DFT results

formula  symmetry  method  result
Ga2SbS4  P4/nnc  HSE06 with spin-orbit coupling where it matters, averaged at 300 K, over all directions  mean hole mass in HSE06 2.46 mₑ
Li3MoN3  No. 36  HSE06  volume 11.4 Å³ per atom
BaMg2Cu(021)  No. 63  r²SCAN  work function 2.60 eV
G-phase Zr6Co16Ge7(111)  -  r²SCAN  surface energy 2.04 J/m²